Simulation summary

Crystal; Symmetry; observed; Theory; Remark; Result
WTi3Se5Te2S; P3m1; -; rVV10; -; "density 6.011 g/cm³; mean distance to the nearest neighbour 2.626 Å; lattice constant a 3.490 Å; lattice constant c 26.44 Å; mean distance from Te to its 3 nearest neighbours 2.781 Å; mean distance from S to its 3 nearest neighbours 2.499 Å"
AlIn6BN2P6; Imm2; -; PBE; -; "density 4.680 g/cm³; mean distance to the nearest neighbour 2.179 Å; lattice constant a 7.725 Å; lattice constant b 7.809 Å; lattice constant c 11.06 Å; mean distance from Al to its 4 nearest neighbours 2.358 Å"
PbSi2Ge2C5; R3m; -; PBEsol; -; "density 6.286 g/cm³; mean distance to the nearest neighbour 1.945 Å; lattice constant a 3.259 Å; lattice constant c 40.37 Å; mean distance from Si to its 4 nearest neighbours 1.950 Å; mean distance from Ge to its 4 nearest neighbours 1.983 Å"
GaBAl2N2P2; Pm; -; PBEsol; -; "density 3.526 g/cm³; mean distance to the nearest neighbour 1.868 Å; lattice constant a 5.358 Å; lattice constant b 3.361 Å; lattice constant c 5.876 Å; β of the conventional cell 92.83 °"
AgCuO; Cmme; -; PBE; -; "density 6.562 g/cm³; mean distance to the nearest neighbour 1.936 Å; lattice constant a 6.051 Å; lattice constant b 7.452 Å; lattice constant c 4.207 Å; mean distance from Cu to its 2 nearest neighbours 1.828 Å"
RbNaS3; Cmc21; -; PBEsol; -; "density 2.522 g/cm³; mean distance to the nearest neighbour 2.484 Å; lattice constant a 7.188 Å; lattice constant b 8.937 Å; lattice constant c 8.389 Å; mean distance from Na to its 9 nearest neighbours 3.276 Å"
Ag2MgZn3; Cmcm; -; r2SCAN; -; "density 7.493 g/cm³; mean distance to the nearest neighbour 2.628 Å; lattice constant a 5.093 Å; lattice constant b 9.403 Å; lattice constant c 8.073 Å; mean distance from Zn to its 6 nearest neighbours 2.567 Å"
Na2LiCu3Cl6; P31m; -; PBE; -; "density 2.756 g/cm³; mean distance to the nearest neighbour 2.396 Å; lattice constant a 6.941 Å; lattice constant c 6.590 Å; mean distance from Li to its 4 nearest neighbours 2.352 Å; mean distance from Na to its 4 nearest neighbours 2.635 Å"
ScGeSbTe3Se; Pm; -; rev-vdW-DF2; -; "density 5.843 g/cm³; mean distance to the nearest neighbour 2.829 Å; lattice constant a 7.128 Å; lattice constant b 4.118 Å; lattice constant c 13.78 Å; β of the conventional cell 99.88 °"
ordered Mg0.5Cd0.5Se; I-42d; -; PBEsol; -; "density 4.506 g/cm³; mean distance to the nearest neighbour 2.585 Å; lattice constant a 6.001 Å; lattice constant c 12.06 Å; mean distance from Se to its 4 nearest neighbours 2.603 Å"
Na2H6SeSO10; P1; -; r2SCAN; -; "density 2.420 g/cm³; mean distance to the nearest neighbour 1.343 Å; lattice constant a 5.537 Å; lattice constant b 5.584 Å; lattice constant c 8.050 Å; mean distance from S to its 4 nearest neighbours 1.490 Å"
Zr4NbC3N2; Imm2; -; r2SCAN; -; "density 7.032 g/cm³; mean distance to the nearest neighbour 2.282 Å; lattice constant a 3.280 Å; lattice constant b 4.600 Å; lattice constant c 16.34 Å; mean distance from Zr to its 6 nearest neighbours 2.314 Å"
AgNa3C2O6; P-6m2; -; r2SCAN; -; "density 3.398 g/cm³; mean distance to the nearest neighbour 1.679 Å; lattice constant a 5.210 Å; lattice constant c 6.172 Å; mean distance from Na to its 6 nearest neighbours 2.410 Å; mean distance from Ag to its 6 nearest neighbours 2.614 Å"
Y2GaN3; R3; -; PBEsol; -; "density 5.274 g/cm³; mean distance to the nearest neighbour 2.079 Å; lattice constant a 6.421 Å; lattice constant c 15.32 Å; mean distance from Ga to its 4 nearest neighbours 2.064 Å"
Ag2Co2AlGaO6; Pmm2; -; PBE; not the ground state; "density 6.232 g/cm³; mean distance to the nearest neighbour 2.002 Å; lattice constant a 3.352 Å; lattice constant b 3.846 Å; lattice constant c 10.88 Å; mean distance from Ga to its 5 nearest neighbours 1.942 Å"
cubic triniobium tin; -; density = 8.92 g/cm³, a = 5.29 Å (beta-W type, 75.1 at.% Nb); r2SCAN; -; "density 8.857 g/cm³; mean distance to the nearest neighbour 2.729 Å; lattice constant a 5.302 Å; mean distance from Sn to its 12 nearest neighbours 2.964 Å"
Ag3CuMg2; R-3m; -; LDA; -; "density 7.155 g/cm³; mean distance to the nearest neighbour 2.691 Å; lattice constant a 5.356 Å; lattice constant c 12.21 Å; mean distance from Cu to its 6 nearest neighbours 2.556 Å; mean distance from Ag to its 6 nearest neighbours 2.637 Å"
ordered Sn0.25Ge0.25Si0.5C; Pm; -; PBEsol; -; "density 5.085 g/cm³; mean distance to the nearest neighbour 1.924 Å; mean distance from Sn to its 4 nearest neighbours 2.097 Å; mean distance from Ge to its 4 nearest neighbours 1.983 Å"
Bi3ScO4Se2; Amm2; -; PBEsol; -; "density 8.524 g/cm³; mean distance to the nearest neighbour 2.361 Å; lattice constant a 5.389 Å; lattice constant b 5.389 Å; lattice constant c 11.99 Å; mean distance from Bi to its 4 nearest neighbours 2.311 Å"
ZnMgCd4PtPd; Fmm2; -; PBE; -; "density 9.512 g/cm³; mean distance to the nearest neighbour 2.835 Å; lattice constant a 6.145 Å; lattice constant b 9.304 Å; lattice constant c 20.54 Å; mean distance from Zn to its 12 nearest neighbours 2.951 Å"
Bi3Li2NaS6; C2/m; -; PBE; -; "density 5.214 g/cm³; mean distance to the nearest neighbour 2.776 Å; lattice constant a 6.965 Å; lattice constant b 12.04 Å; lattice constant c 6.907 Å; β of the conventional cell 109.7 °"
GaInAlPSb2; C222_1; -; r2SCAN; -; "density 4.846 g/cm³; mean distance to the nearest neighbour 2.566 Å; lattice constant a 6.068 Å; lattice constant b 18.12 Å; lattice constant c 6.057 Å; mean distance from In to its 4 nearest neighbours 2.706 Å"
Hf4CN3; Pm-3m; -; PBEsol; -; "density 13.82 g/cm³; mean distance to the nearest neighbour 2.259 Å; lattice constant a 4.519 Å; mean distance from C to its 6 nearest neighbours 2.259 Å; mean distance from N to its 6 nearest neighbours 2.259 Å"
Ge3C2; Cm; -; LDA; -; "density 5.978 g/cm³; mean distance to the nearest neighbour 1.908 Å; lattice constant a 17.25 Å; lattice constant b 3.283 Å; lattice constant c 4.926 Å; β of the conventional cell 105.5 °"
C40 niobium digermanide; -; density = 8.295 g/cm³ (CrSi2 type, X-ray density), a = 4.966 Å (CrSi2 type); r2SCAN; -; "density 8.171 g/cm³; mean distance to the nearest neighbour 2.668 Å; lattice constant a 4.976 Å; lattice constant c 6.772 Å; mean distance from Nb to its 10 nearest neighbours 2.797 Å"
GeHf2O6; C222; -; PBEsol; -; "density 4.386 g/cm³; mean distance to the nearest neighbour 1.840 Å; lattice constant a 6.028 Å; lattice constant b 10.12 Å; lattice constant c 6.520 Å; mean distance from Hf to its 4 nearest neighbours 1.943 Å"
Ca4Se3S; Pm-3m; -; PBEsol; -; "density 3.639 g/cm³; mean distance to the nearest neighbour 2.904 Å; lattice constant a 5.808 Å; mean distance from S to its 6 nearest neighbours 2.904 Å; mean distance from Se to its 6 nearest neighbours 2.904 Å"
SnHf3S5Se2Te; Cm; -; PBE; -; "density 5.929 g/cm³; mean distance to the nearest neighbour 2.609 Å; lattice constant a 13.07 Å; lattice constant b 7.525 Å; lattice constant c 7.651 Å; β of the conventional cell 125.0 °"
ordered K0.25Na0.75InTe2; P422; -; r2SCAN; -; "density 5.048 g/cm³; mean distance to the nearest neighbour 3.019 Å; lattice constant a 8.466 Å; lattice constant c 7.290 Å; mean distance from K to its 10 nearest neighbours 3.641 Å; mean distance from Na to its 10 nearest neighbours 3.599 Å"
ordered ScAl0.5In0.5O3; R3; -; PBEsol; -; "density 4.917 g/cm³; mean distance to the nearest neighbour 1.979 Å; lattice constant a 5.236 Å; lattice constant c 13.98 Å; mean distance from In to its 6 nearest neighbours 2.194 Å; mean distance from Al to its 6 nearest neighbours 1.946 Å"
ordered Ga0.5Al1.5BAs3; P31m; -; PBEsol; -; "density 4.418 g/cm³; mean distance to the nearest neighbour 2.235 Å; lattice constant a 6.531 Å; lattice constant c 6.326 Å; mean distance from Ga to its 4 nearest neighbours 2.530 Å; mean distance from B to its 4 nearest neighbours 2.147 Å"
AlIn2Y2N5; Imm2; -; PBE; -; "density 6.469 g/cm³; mean distance to the nearest neighbour 2.271 Å; lattice constant a 3.303 Å; lattice constant b 4.794 Å; lattice constant c 16.35 Å; mean distance from Y to its 6 nearest neighbours 2.382 Å"